{"compound": "ordered Hf₀.₅Ti₀.₅S₂", "space_group": "P3̄m1", "system": "uniaxial strain ∥ [0001]: +2.4%, transverse dimensions constant", "method": "PBE+D3(BJ)", "remark": "doubtful: the gap is so narrow that the bands may be inverted", "CBM effective mass [m_e]": 0.67}
{"compound": "PX-phase lead(II) titanate", "system": "biaxial ε_∥ = -2.25%, (110) plane", "method": "r²SCAN", "CBM effective mass [m_e]": 1.18}
{"compound": "AgAuBr2", "space_group": "P3m1", "system": "on the lattice of AgAuI2", "method": "PBE+D3(BJ)", "CBM effective mass [m_e]": 0.34}
{"compound": "indium aluminum oxide (InAlO₃)", "space_group": "R3̄c", "method": "GGA-PBEsol", "CBM effective mass [m_e]": 0.28}
{"compound": "InGaAl2O6", "space_group": "Cm", "system": "+4.5% biaxial strain in the (100) plane", "method": "revPBE", "CBM effective mass [m_e]": 0.29}
{"compound": "ordered W₀.₅Mo₀.₅S₂", "space_group": "P6̄m2", "method": "LDA", "CBM effective mass [m_e]": 0.51}
{"compound": "ordered Cs₀.₅Na₀.₅F", "space_group": "R3̄m", "method": "LDA", "CBM effective mass [m_e]": 0.62}
{"compound": "ordered Ba₀.₅Ca₀.₅TiO₃", "space_group": "P4/mmm", "system": "in the BaSrTi₂O₆ lattice", "method": "LDA", "CBM effective mass [m_e]": 0.56}
{"compound": "barium scandium zirconium oxide (BaSc₂ZrO₆)", "space_group": "P4/mmm", "system": "in the BaAl₂ZrO₆ lattice", "method": "rSCAN", "CBM effective mass [m_e]": 0.61}
{"compound": "Li₅AsO", "space_group": "F4̄3m", "method": "GGA-PBE", "CBM effective mass [m_e]": 0.08}
{"compound": "ordered Ge₁.₅Si₁.₅N₄", "space_group": "Imm2", "system": "+2.25% shear, axes [001] and [010]", "method": "GGA-PBE", "CBM effective mass [m_e]": 0.37}
{"compound": "cubic perovskite caesium cadmium fluoride", "space_group": "Pm3̄m", "system": "biaxial ε_∥ = -1.6%, (001) plane", "method": "GGA-PBEsol", "CBM effective mass [m_e]": 0.40}
{"compound": "BaSrHfSnO6", "space_group": "Pmmm", "system": "-0.8% uniaxial strain along [010]", "method": "GGA-PBEsol", "CBM effective mass [m_e]": 0.35}
{"compound": "Sc₂SbFeO₆", "space_group": "Cm", "method": "GGA-PBE", "remark": "doubtful", "CBM effective mass [m_e]": 4.61}
{"compound": "InGaN2", "space_group": "R-3m", "method": "TPSS", "CBM effective mass [m_e]": 0.09}
{"compound": "Li₂ScAsS₄", "space_group": "C2/m", "method": "GGA-PBE", "remark": "doubtful", "CBM effective mass [m_e]": 0.99}